Computed values

[r2SCAN on r2SCAN+rVV10 geometries] Mo(110), with half a layer of O in threefold hollows (2×1), surface Mo atom (bonded to O and 10 Mo, and to O of the adsorbate; 1.1 Å below the adsorbate-free surface's top heavy atom; one of 2 alike) beside intact adsorbed OH, coverage 0.89 per nm²: Bader effective charge of molybdenum in the ground state = 0.55 e, Bader charge on Mo in the core-hole state, including the charge of the hole = 0.11 e, range (max − min) of Mo 3d5/2 shifts over like atoms in the initial-state approximation = 0.05 eV